Computed values

crystal & method & remark & reaction energy (each species adsorbed separately) [eV] \\
\hline
elementary step CH3C(C)CHC(CH3)CHO* + O* → CH3C(C)CC(CH3)CHO* + OH* on Ru(10-11) & r²SCAN+rVV10//rev-vdW-DF2 & not checked against measurements & 0.25 \\
dissociation of adsorbed CH3C(O)CC(CH3)O into adsorbed CH3C(O)CC(CH2)O and H on Mo(110) & RPBE//rev-vdW-DF2 & not checked against measurements & 0.01 \\